Relaxed structures from a DFT study of interstitial O near the interface of SiO2 on the polar faces of 4H-SiC

They can include metastable forms and reference structures, such as a clean host or a free molecule. Learned potentials proposed many of the starting structures, and made any amorphous part.

A periodic cell (C91H8O64Si120), relaxed in r2SCAN:
283
Lattice="11.0972 0 0 -0.4268 11.089 0 -0.8096 0.6209 25.9901" pbc="T T T"
C 4.036 4.633 0.519
C 3.15 7.635 0.632
C 7.92 1.048 0.728
C 4.861 1.651 0.71
C 0.953 5.302 0.728
C 6.13 6.866 0.71
C 8.242 9.029 0.698
C 10.815 0.114 0.762
C 1.848 2.39 0.783
C 9.981 3.051 0.772
C 7.001 3.891 0.78
C 9.163 6.066 0.801
C 0.157 8.289 0.803
C 5.27 9.826 0.794
C 2.276 10.559 0.775
Si 2.732 5.86 1.172
Si 3.577 2.913 1.28
Si 5.713 5.133 1.303
Si 7.831 7.322 1.346
Si 4.854 8.092 1.341
Si 7.003 10.325 1.267
Si 1.421 0.666 1.388
Si 6.557 2.179 1.352
Si 0.569 3.584 1.387
Si 8.711 4.317 1.38
Si -0.249 6.585 1.43
Si 1.867 8.818 1.35
Si 9.953 9.5 1.373
Si 3.991 11.042 1.384
Si 9.597 1.369 1.486
C 2.732 5.846 3.128
C 6.57 2.153 3.238
C 3.591 2.907 3.19
C 5.708 5.112 3.2
C 7.859 7.319 3.23
C 4.859 8.074 3.222
C 1.884 8.805 3.237
C 7.013 10.314 3.189
C 1.443 0.67 3.266
C 9.578 1.391 3.324
C 0.593 3.613 3.265
C 8.715 4.358 3.256
C -0.24 6.572 3.285
C 9.979 9.522 3.256
C 4.009 11.035 3.256
Si 5.289 3.39 3.85
Si 2.314 4.133 3.831
Si 4.431 6.343 3.827
Si 6.576 8.572 3.834
Si 6.151 0.43 3.862
Si 3.16 1.18 3.866
Si 0.186 1.899 3.92
Si 8.278 2.635 3.886
Si 10.423 4.847 3.89
Si 7.421 5.595 3.852
Si 1.478 7.073 3.852
Si 9.565 7.805 3.884
Si 3.587 9.306 3.872
Si 0.598 10.027 3.881
Si 8.707 10.753 3.894
C 5.302 3.382 5.747
C 2.329 4.129 5.739
C 7.432 5.597 5.744
C 4.443 6.343 5.73
C 1.482 7.074 5.747
C 6.582 8.566 5.734
C 6.16 0.418 5.754
C 3.171 1.174 5.765
C 0.188 1.9 5.794
C 8.286 2.634 5.768
C 10.43 4.852 5.769
C 9.575 7.808 5.767
C 3.597 9.303 5.763
C 0.611 10.03 5.774
C 8.714 10.757 5.775
Si 1.47 0.67 6.404
Si 9.569 1.397 6.385
Si 6.577 2.138 6.377
Si 3.602 2.895 6.388
Si 0.628 3.631 6.382
Si 8.718 4.362 6.372
Si 5.721 5.112 6.361
Si 2.753 5.846 6.384
Si -0.226 6.58 6.371
Si 7.857 7.328 6.361
Si 4.877 8.067 6.37
Si 1.898 8.798 6.389
Si 10.001 9.533 6.397
Si 7.008 10.278 6.393
Si 4.028 11.027 6.39
C 8.73 4.359 8.249
C 5.727 5.112 8.244
C -0.213 6.584 8.246
C 7.863 7.334 8.236
C 1.477 0.672 8.292
C 9.576 1.393 8.257
C 6.581 2.128 8.259
C 3.612 2.888 8.285
C 0.643 3.631 8.26
C 2.759 5.844 8.28
C 4.888 8.065 8.264
C 1.906 8.799 8.278
C 10.01 9.537 8.281
C 7.015 10.281 8.284
C 4.035 11.023 8.285
Si 6.994 3.859 8.838
Si 9.164 6.116 8.829
Si 7.875 0.919 8.915
Si 4.884 1.655 8.937
Si 1.91 2.404 8.924
Si 10.04 3.108 8.852
Si 4.035 4.611 8.918
Si 1.054 5.349 8.912
Si 6.168 6.832 8.886
Si 3.19 7.567 8.915
Si 0.198 8.303 8.901
Si 8.298 9.047 8.903
Si 5.311 9.786 8.918
Si 2.333 10.525 8.913
Si -0.664 11.268 8.908
C 10.06 3.096 10.712
C 6.995 3.849 10.689
C 9.172 6.121 10.678
C 7.888 0.923 10.824
C 1.917 2.411 10.83
C 4.047 4.611 10.825
C 1.061 5.346 10.822
C 6.179 6.828 10.78
C 3.204 7.568 10.818
C 0.202 8.296 10.791
C 8.305 9.045 10.797
C 5.321 9.785 10.82
C 2.338 10.525 10.8
C -0.659 11.275 10.8
C 4.89 1.654 10.864
Si 8.742 4.356 11.106
Si 1.484 0.675 11.407
Si 5.783 5.092 11.389
Si -0.247 6.564 11.403
Si 7.893 7.3 11.392
Si 1.907 8.799 11.415
Si 10.023 9.543 11.4
Si 7.032 10.28 11.44
Si 9.597 1.427 11.453
Si 6.617 2.164 11.451
Si 3.612 2.902 11.5
Si 0.614 3.625 11.457
Si 2.776 5.846 11.457
Si 4.917 8.058 11.453
Si 4.036 11.001 11.472
C 8.757 4.339 12.83
C 1.498 0.675 13.262
C 5.834 5.077 13.267
C -0.267 6.537 13.308
C 7.919 7.271 13.29
C 1.899 8.796 13.287
C 10.034 9.558 13.27
C 7.041 10.279 13.327
C 9.603 1.454 13.432
C 6.639 2.174 13.383
C 0.584 3.629 13.411
C 2.803 5.861 13.365
C 4.947 8.05 13.385
C 4.044 10.983 13.39
C 3.602 2.919 13.464
Si 7.654 5.439 13.802
Si 8.374 2.88 13.887
Si 10.213 4.795 13.858
Si 4.579 6.298 13.92
Si 1.441 7.076 13.904
Si 9.613 7.816 13.86
Si 0.639 10.042 13.882
Si 8.749 10.779 13.933
Si 6.193 0.426 13.965
Si 3.186 1.142 13.961
Si 0.25 1.874 13.981
Si 5.369 3.41 13.961
Si 2.269 4.194 14.044
Si 6.682 8.528 13.963
Si 3.592 9.216 13.994
C 8.736 4.41 15.154
H 1.282 7.16 15.351
O 4.838 6.161 15.549
O 9.551 7.953 15.493
O 0.695 10.204 15.529
O 6.095 0.419 15.584
O 2.991 1.009 15.594
O 0.477 1.664 15.636
O 5.552 3.62 15.591
O 7.004 8.573 15.598
O 3.418 8.927 15.602
O 8.752 10.528 15.567
O 2.027 4.476 15.664
Si 8.5 9.019 16.139
Si 1.559 0.535 16.215
H 8.716 4.457 16.239
Si 5.237 4.91 16.517
H 10.489 1.851 16.95
Si 6.275 0.757 17.14
Si 2.459 5.139 17.087
O 2.531 6.753 17.066
Si 3.226 8.221 17.051
O 7.497 1.808 17.28
O 3.932 4.558 17.402
O 4.938 1.468 17.73
O 6.325 5.272 17.651
O 4.69 8.141 17.713
O 8.757 8.988 17.709
O 10.105 1.644 17.816
O 1.23 11.481 17.816
O 6.133 10.429 17.893
O 2.311 9.149 17.986
Si 8.695 2.22 18.285
O 1.564 4.624 18.329
O 8.776 3.84 18.457
Si 5.624 9.073 18.635
O 9 6.532 18.711
Si 1.565 10.264 18.86
Si 8.42 8.027 18.961
Si 4.609 2.206 19.138
O 6.816 8.093 19.107
Si 5.938 5.022 19.249
O 3.052 2.618 19.253
O 5.558 3.462 19.419
Si 8.755 5.111 19.464
O 0.207 9.658 19.46
Si 1.96 3.731 19.637
O 8.354 1.492 19.69
H 4.879 5.91 19.718
O 4.802 9.527 19.938
O 7.283 5.237 20.124
O 2.473 10.679 20.148
O 0.599 3.034 20.163
O 4.976 1.124 20.27
O 9.059 8.649 20.299
O 9.861 4.894 20.617
Si 4.025 10.74 20.643
Si -0.813 9.612 20.701
O 2.518 4.662 20.875
O 9.781 11.107 21.013
Si 9.057 1.132 21.082
Si -0.429 3.648 21.264
O 9.655 2.491 21.707
O 1.118 6.702 21.745
O -0.135 9.002 22.032
O 7.523 11.472 22.045
Si 1.724 5.258 22.164
O 4.387 10.603 22.217
O 6.883 1.349 22.373
O 0.479 4.24 22.48
Si 0.244 7.621 22.752
O 10.006 6.788 23.191
Si 5.371 11.468 23.171
O 2.567 5.515 23.516
O 4.939 1.351 24.063
O 8.838 4.462 24.087
O 1.164 7.92 24.053
O 9.722 2.015 24.311
O 4.119 3.678 24.254
O 5.071 5.987 24.332
O 3.937 8.211 24.28
O 6.678 8.207 24.293
O 6.123 10.59 24.267
O -0.056 11.183 24.341
O 2.369 10.157 24.356
O 8.688 10.342 24.353
O 2.428 1.673 24.452
Si 9.603 5.875 24.462
Si 3.683 5.164 24.633
Si 5.306 7.511 24.835
Si 2.442 8.593 24.777
Si 7.292 9.647 24.829
Si 3.902 2.226 24.859
Si 1.429 11.326 24.928
Si 9.587 11.612 24.888
Si 8.762 3.119 25.029
O 7.393 2.152 25.316
O -0.087 5.656 25.285
O 8.567 6.769 25.345
H 0.968 3.028 25.679
H 6.223 4.494 25.676
H -0.666 8.866 25.698
H 4.419 10.464 25.694

A periodic cell (C91H8O64Si120, charge +1, net moment 1 μB), relaxed in r2SCAN:
283
Lattice="11.0972 0 0 -0.4268 11.089 0 -0.8096 0.6209 25.9901" pbc="T T T"
C 4.034 4.633 0.514
C 3.15 7.636 0.626
C 7.92 1.049 0.719
C 4.858 1.653 0.708
C 0.949 5.299 0.716
C 6.132 6.866 0.705
C 8.243 9.03 0.693
C 10.815 0.114 0.757
C 1.846 2.392 0.779
C 9.979 3.05 0.766
C 6.998 3.89 0.775
C 9.166 6.063 0.788
C 0.158 8.29 0.797
C 5.269 9.827 0.789
C 2.276 10.561 0.769
Si 2.732 5.865 1.167
Si 6.551 2.179 1.348
Si 3.575 2.916 1.276
Si 5.71 5.134 1.298
Si 7.828 7.328 1.342
Si 4.852 8.094 1.335
Si 1.868 8.822 1.345
Si 7 10.327 1.261
Si 1.42 0.667 1.383
Si 0.564 3.583 1.384
Si 8.707 4.315 1.375
Si -0.249 6.593 1.428
Si 9.951 9.503 1.368
Si 3.989 11.044 1.379
Si 9.596 1.369 1.482
C 2.731 5.846 3.124
C 6.571 2.152 3.234
C 3.59 2.907 3.187
C 5.708 5.112 3.196
C 7.861 7.317 3.225
C 4.86 8.074 3.218
C 1.885 8.806 3.233
C 7.014 10.314 3.184
C 1.443 0.671 3.263
C 9.579 1.391 3.32
C 0.592 3.614 3.262
C 8.714 4.358 3.251
C -0.239 6.572 3.28
C 9.98 9.522 3.252
C 4.009 11.035 3.252
Si 5.287 3.39 3.847
Si 2.313 4.134 3.829
Si 7.419 5.596 3.85
Si 4.429 6.344 3.824
Si 1.479 7.076 3.85
Si 6.574 8.574 3.831
Si 6.149 0.43 3.86
Si 3.159 1.181 3.864
Si 0.185 1.899 3.918
Si 8.276 2.635 3.884
Si 10.421 4.847 3.888
Si 9.564 7.808 3.883
Si 3.586 9.307 3.87
Si 0.598 10.029 3.879
Si 8.706 10.755 3.891
C 5.303 3.381 5.744
C 2.329 4.128 5.737
C 7.432 5.596 5.741
C 4.443 6.343 5.726
C 1.483 7.074 5.744
C 6.582 8.565 5.73
C 6.16 0.416 5.751
C 3.172 1.173 5.762
C 0.189 1.899 5.792
C 8.286 2.633 5.765
C 10.431 4.851 5.766
C 9.576 7.808 5.764
C 3.598 9.302 5.761
C 0.612 10.03 5.772
C 8.715 10.756 5.773
Si 1.471 0.669 6.404
Si 9.57 1.396 6.385
Si 6.578 2.137 6.377
Si 3.602 2.893 6.388
Si 0.628 3.63 6.382
Si 8.719 4.361 6.371
Si 5.722 5.11 6.36
Si 2.754 5.844 6.383
Si -0.224 6.578 6.371
Si 7.859 7.327 6.36
Si 4.878 8.066 6.37
Si 1.899 8.797 6.389
Si 10.003 9.532 6.397
Si 7.009 10.277 6.393
Si 4.029 11.025 6.39
C 8.73 4.359 8.247
C 5.726 5.112 8.242
C -0.212 6.583 8.245
C 7.863 7.333 8.234
C 1.478 0.672 8.291
C 9.576 1.393 8.257
C 6.581 2.127 8.258
C 3.612 2.888 8.284
C 0.643 3.631 8.26
C 2.759 5.844 8.278
C 4.888 8.065 8.262
C 1.906 8.798 8.277
C 10.011 9.537 8.279
C 7.015 10.28 8.282
C 4.035 11.023 8.284
Si 6.995 3.857 8.839
Si 9.165 6.115 8.829
Si 7.876 0.917 8.918
Si 4.885 1.653 8.94
Si 1.912 2.402 8.928
Si 10.041 3.107 8.855
Si 4.036 4.609 8.92
Si 1.056 5.348 8.915
Si 6.169 6.83 8.888
Si 3.192 7.566 8.917
Si 0.2 8.301 8.904
Si 8.3 9.046 8.905
Si 5.312 9.784 8.921
Si 2.334 10.523 8.915
Si -0.662 11.266 8.911
C 10.062 3.094 10.715
C 6.995 3.847 10.688
C 9.172 6.121 10.677
C 7.888 0.922 10.824
C 1.917 2.411 10.83
C 4.047 4.61 10.824
C 1.062 5.346 10.822
C 6.179 6.828 10.779
C 3.204 7.568 10.818
C 0.202 8.296 10.791
C 8.306 9.045 10.797
C 5.321 9.784 10.82
C 2.338 10.525 10.8
C -0.659 11.275 10.8
C 4.89 1.653 10.864
Si 8.738 4.359 11.108
Si 1.483 0.676 11.412
Si 5.781 5.094 11.393
Si -0.248 6.564 11.409
Si 7.891 7.301 11.396
Si 1.906 8.8 11.42
Si 10.022 9.544 11.405
Si 7.03 10.28 11.445
Si 9.595 1.427 11.462
Si 6.616 2.164 11.457
Si 3.611 2.903 11.507
Si 0.614 3.626 11.465
Si 2.775 5.848 11.463
Si 4.917 8.059 11.459
Si 4.035 11.002 11.478
C 8.762 4.334 12.831
C 1.5 0.674 13.263
C 5.837 5.075 13.266
C -0.266 6.535 13.309
C 7.921 7.268 13.29
C 1.9 8.795 13.289
C 10.035 9.556 13.271
C 7.042 10.278 13.328
C 9.605 1.452 13.434
C 6.64 2.172 13.385
C 0.586 3.628 13.411
C 2.805 5.86 13.367
C 4.948 8.048 13.386
C 4.045 10.981 13.391
C 3.603 2.918 13.466
Si 7.654 5.438 13.807
Si 8.373 2.878 13.894
Si 10.214 4.795 13.864
Si 4.58 6.298 13.926
Si 1.441 7.076 13.91
Si 9.613 7.816 13.866
Si 0.639 10.043 13.889
Si 8.749 10.777 13.94
Si 6.192 0.424 13.973
Si 3.187 1.142 13.967
Si 0.251 1.874 13.988
Si 5.37 3.41 13.968
Si 6.682 8.527 13.969
Si 3.592 9.215 14.001
Si 2.269 4.195 14.052
C 8.735 4.411 15.155
H 1.28 7.16 15.357
O 9.551 7.953 15.496
O 0.694 10.206 15.532
O 6.094 0.418 15.587
O 2.991 1.008 15.597
O 0.48 1.666 15.639
O 5.556 3.621 15.593
O 4.843 6.16 15.55
O 7.006 8.571 15.6
O 3.416 8.923 15.604
O 8.752 10.526 15.57
O 2.021 4.478 15.666
Si 8.5 9.018 16.148
Si 1.56 0.536 16.223
H 8.713 4.46 16.241
Si 5.238 4.91 16.525
H 10.492 1.86 16.965
Si 6.277 0.754 17.147
Si 2.456 5.139 17.093
O 2.53 6.752 17.064
Si 3.224 8.22 17.059
O 7.499 1.806 17.278
O 3.928 4.555 17.4
O 4.939 1.466 17.733
O 6.325 5.273 17.656
O 4.689 8.141 17.715
O 8.758 8.988 17.715
O 10.104 1.639 17.824
O 1.23 11.484 17.821
O 6.135 10.425 17.893
O 2.305 9.151 17.985
Si 8.693 2.221 18.288
O 1.561 4.621 18.333
O 8.777 3.84 18.452
Si 5.624 9.071 18.639
O 9.001 6.532 18.711
Si 1.562 10.265 18.865
Si 8.42 8.024 18.967
Si 4.61 2.205 19.142
O 6.815 8.089 19.109
O 3.052 2.616 19.253
Si 5.939 5.021 19.256
O 5.559 3.461 19.42
Si 8.757 5.11 19.462
O 0.202 9.662 19.46
Si 1.96 3.726 19.639
O 8.347 1.497 19.693
H 4.88 5.909 19.725
O 4.803 9.526 19.941
O 7.287 5.234 20.128
O 0.601 3.028 20.168
O 2.472 10.677 20.152
O 4.976 1.123 20.275
O 9.057 8.647 20.305
O 9.865 4.894 20.614
Si 4.024 10.739 20.643
Si -0.817 9.616 20.701
O 2.517 4.659 20.876
O 9.774 11.109 21.016
Si 9.053 1.136 21.083
Si -0.43 3.647 21.263
O 9.652 2.493 21.711
O 1.12 6.705 21.742
O -0.135 9.008 22.033
O 7.521 11.479 22.054
Si 1.721 5.258 22.16
O 4.385 10.603 22.219
O 6.882 1.357 22.383
O 0.474 4.245 22.482
Si 0.245 7.626 22.743
O 10.005 6.792 23.185
Si 5.37 11.467 23.168
O 2.562 5.515 23.516
O 4.939 1.34 24.076
O 8.832 4.464 24.085
O 1.161 7.92 24.051
O 9.718 2.014 24.308
O 4.125 3.678 24.252
O 5.073 5.986 24.331
O 3.939 8.212 24.276
O 6.685 8.2 24.293
O 6.122 10.586 24.266
O -0.055 11.182 24.337
O 2.425 1.678 24.45
Si 9.6 5.876 24.447
O 2.372 10.16 24.353
O 8.691 10.337 24.351
Si 3.683 5.163 24.622
Si 5.307 7.511 24.825
Si 2.442 8.593 24.766
Si 7.293 9.645 24.819
Si 3.901 2.226 24.853
Si 1.43 11.328 24.918
Si 9.587 11.61 24.878
Si 8.759 3.118 25.019
O 7.39 2.151 25.315
O -0.094 5.668 25.285
O 8.572 6.771 25.345
H 0.966 3.031 25.675
H 6.22 4.492 25.671
H -0.664 8.866 25.692
H 4.419 10.465 25.689

A periodic cell (C91H8O64Si120), relaxed in r2SCAN:
283
Lattice="11.0972 0 0 -0.4268 11.089 0 -0.8096 0.6209 25.9901" pbc="T T T"
C 4.041 4.628 0.51
C 3.143 7.614 0.612
C 7.937 1.027 0.74
C 4.9 1.633 0.66
C 0.951 5.287 0.729
C 6.136 6.855 0.696
C 8.255 9.014 0.709
C 10.832 0.097 0.765
C 1.865 2.372 0.762
C 9.993 3.035 0.783
C 7.012 3.878 0.775
C 9.162 6.051 0.811
C 0.162 8.276 0.8
C 5.282 9.808 0.777
C 2.296 10.547 0.757
Si 3.601 2.894 1.244
Si 2.732 5.844 1.169
Si 6.574 2.165 1.348
Si 5.719 5.121 1.293
Si 7.833 7.308 1.35
Si 4.853 8.076 1.322
Si 1.874 8.806 1.338
Si 7.012 10.309 1.27
Si 1.441 0.65 1.378
Si 0.584 3.566 1.384
Si 8.717 4.303 1.388
Si -0.246 6.573 1.431
Si 9.964 9.486 1.378
Si 4.011 11.033 1.361
Si 9.613 1.35 1.495
C 2.734 5.836 3.123
C 6.578 2.142 3.234
C 3.602 2.892 3.167
C 5.714 5.103 3.193
C 7.86 7.308 3.232
C 4.86 8.063 3.209
C 1.889 8.795 3.227
C 7.018 10.302 3.19
C 4.019 11.027 3.239
C 1.453 0.659 3.258
C 9.587 1.377 3.329
C 0.603 3.599 3.261
C 8.72 4.345 3.26
C -0.238 6.562 3.285
C 9.985 9.511 3.258
Si 5.295 3.379 3.841
Si 2.324 4.119 3.821
Si 4.434 6.333 3.819
Si 1.481 7.064 3.847
Si 6.576 8.561 3.832
Si 6.156 0.42 3.858
Si 3.17 1.17 3.855
Si 0.196 1.886 3.918
Si 8.284 2.623 3.888
Si 10.43 4.835 3.889
Si 7.424 5.585 3.852
Si 9.567 7.794 3.886
Si 3.591 9.298 3.861
Si 0.605 10.017 3.877
Si 8.711 10.741 3.896
C 5.303 3.375 5.741
C 2.333 4.12 5.732
C 7.433 5.589 5.743
C 4.444 6.337 5.724
C 1.483 7.067 5.744
C 6.58 8.558 5.732
C 6.16 0.41 5.751
C 3.175 1.167 5.757
C 0.191 1.891 5.792
C 8.288 2.625 5.768
C 10.433 4.843 5.767
C 9.575 7.8 5.768
C 3.598 9.297 5.755
C 0.612 10.023 5.772
C 8.715 10.748 5.777
Si 1.473 0.662 6.401
Si 9.57 1.389 6.385
Si 6.577 2.132 6.375
Si 3.604 2.888 6.383
Si 0.63 3.623 6.379
Si 8.719 4.355 6.371
Si 5.721 5.106 6.358
Si 2.753 5.839 6.379
Si -0.225 6.572 6.37
Si 7.856 7.321 6.361
Si 4.875 8.061 6.368
Si 1.898 8.792 6.387
Si 10.002 9.525 6.397
Si 7.006 10.271 6.393
Si 4.028 11.02 6.387
C 8.728 4.356 8.248
C 5.723 5.11 8.241
C -0.216 6.58 8.247
C 7.858 7.33 8.237
C 1.475 0.667 8.29
C 9.573 1.389 8.257
C 6.578 2.125 8.258
C 3.61 2.884 8.282
C 0.64 3.627 8.257
C 2.755 5.84 8.278
C 4.883 8.061 8.264
C 1.903 8.794 8.278
C 10.008 9.533 8.281
C 7.011 10.277 8.284
C 4.031 11.017 8.283
Si 6.99 3.857 8.836
Si 9.159 6.113 8.829
Si 7.872 0.915 8.914
Si 4.88 1.65 8.935
Si 1.906 2.4 8.921
Si 10.036 3.105 8.852
Si 4.031 4.608 8.915
Si 1.05 5.346 8.911
Si 6.162 6.83 8.889
Si 3.186 7.564 8.917
Si 0.195 8.299 8.903
Si 8.294 9.044 8.905
Si 5.307 9.781 8.92
Si 2.329 10.52 8.914
Si -0.668 11.264 8.908
C 10.052 3.095 10.713
C 6.987 3.851 10.687
C 9.164 6.121 10.678
C 7.88 0.922 10.824
C 1.909 2.412 10.826
C 4.04 4.612 10.821
C 1.053 5.345 10.822
C 6.169 6.831 10.786
C 3.195 7.568 10.824
C 0.195 8.296 10.795
C 8.298 9.045 10.8
C 5.313 9.783 10.824
C 2.328 10.523 10.802
C -0.667 11.274 10.8
C 4.881 1.65 10.862
Si 8.734 4.356 11.107
Si 1.474 0.677 11.406
Si 6.609 2.165 11.445
Si 5.774 5.095 11.391
Si -0.256 6.563 11.405
Si 7.884 7.3 11.395
Si 1.899 8.8 11.424
Si 10.015 9.544 11.404
Si 7.024 10.28 11.445
Si 9.588 1.425 11.455
Si 3.604 2.904 11.492
Si 0.607 3.624 11.458
Si 2.767 5.845 11.46
Si 4.906 8.06 11.466
Si 4.025 10.996 11.474
C 8.745 4.342 12.831
C 1.484 0.683 13.26
C 5.821 5.083 13.271
C -0.28 6.537 13.309
C 7.908 7.274 13.293
C 1.884 8.798 13.301
C 10.023 9.562 13.275
C 7.028 10.282 13.335
C 9.589 1.454 13.436
C 6.627 2.18 13.37
C 3.592 2.925 13.447
C 0.573 3.632 13.412
C 2.789 5.86 13.369
C 4.928 8.056 13.409
C 4.029 10.978 13.394
Si 7.642 5.44 13.806
Si 3.178 1.153 13.939
Si 8.36 2.881 13.886
Si 10.2 4.795 13.861
Si 4.562 6.301 13.93
Si 1.426 7.074 13.907
Si 9.602 7.819 13.862
Si 0.626 10.053 13.888
Si 8.736 10.78 13.945
Si 6.176 0.437 13.954
Si 0.232 1.882 13.988
Si 5.356 3.412 13.953
Si 2.259 4.193 14.048
Si 6.671 8.53 13.975
Si 3.566 9.212 14.036
C 8.722 4.406 15.157
H 1.266 7.145 15.356
O 9.549 7.952 15.494
O 0.693 10.24 15.531
O 6.06 0.489 15.566
O 2.991 1.052 15.569
O 0.448 1.684 15.649
O 5.527 3.615 15.584
O 4.809 6.166 15.561
O 7.002 8.568 15.608
O 8.743 10.523 15.58
O 2.028 4.457 15.673
O 3.358 8.911 15.656
Si 1.564 0.581 16.193
H 8.701 4.444 16.243
Si 8.5 9.013 16.156
Si 5.222 4.906 16.512
Si 6.251 0.75 17.131
H 10.432 1.76 17.123
Si 2.44 5.098 17.114
O 2.456 6.716 17.111
Si 3.018 8.241 17.111
O 7.496 1.755 17.333
O 3.931 4.558 17.418
O 6.337 5.28 17.611
O 8.776 8.946 17.727
O 1.747 0.494 17.788
O 4.934 1.463 17.77
O 6.094 10.367 17.769
O 1.924 9.096 17.948
O 10.058 1.522 17.983
O 4.382 8.295 17.955
Si 8.643 2.136 18.409
O 1.577 4.512 18.352
O 8.754 3.762 18.517
Si 5.644 9.042 18.593
O 9.069 6.469 18.695
O 6.737 7.862 18.725
Si 1.759 10.425 18.844
Si 8.342 7.908 18.89
Si 4.688 2.234 19.184
Si 5.958 5.09 19.217
O 3.121 2.583 19.403
O 5.583 3.535 19.39
Si 8.777 5.066 19.477
O -0.561 9.898 19.552
Si 1.973 3.677 19.7
H 4.894 5.972 19.685
O 8.192 1.457 19.812
O 3.04 10.648 19.795
O 7.3 5.292 20.106
O 5.364 9.589 20.086
O 0.704 10.395 20.093
O 0.62 2.962 20.231
O 5.267 1.228 20.308
O 8.627 8.513 20.364
O 9.863 4.822 20.638
Si 4.428 10.79 20.612
O 2.475 4.683 20.902
Si 9.693 9.58 20.935
Si 8.616 1.21 21.347
Si -0.446 3.567 21.302
O 8.981 10.898 21.515
O 9.604 2.434 21.74
O 1.026 6.705 21.749
O -0.459 8.932 22.063
Si 1.662 5.272 22.184
O 4.604 10.703 22.215
O 7.304 1.144 22.304
O 0.451 4.21 22.512
Si 0.126 7.607 22.749
Si 5.629 11.585 23.125
O 9.936 6.715 23.194
O 2.521 5.571 23.525
O 5.16 1.554 23.906
O 1.084 7.963 24.016
O 8.805 4.423 24.101
O 4.042 3.7 24.217
O 9.743 2.001 24.322
O 5.072 5.976 24.321
O 3.903 8.158 24.26
O 6.646 8.25 24.279
O 2.389 10.12 24.335
O 6.182 10.679 24.325
O -0.019 11.202 24.332
O 2.563 1.592 24.384
O 8.71 10.333 24.356
Si 9.562 5.835 24.482
Si 3.657 5.184 24.616
Si 2.407 8.555 24.747
Si 4.01 2.216 24.779
Si 5.296 7.506 24.819
Si 7.303 9.659 24.849
Si 1.477 11.306 24.905
Si 9.619 11.598 24.892
Si 8.776 3.092 25.05
O 7.42 2.125 25.332
O -0.113 5.652 25.289
O 8.52 6.736 25.35
H 0.978 3.007 25.656
H 6.237 4.487 25.671
H -0.668 8.852 25.695
H 4.44 10.446 25.675
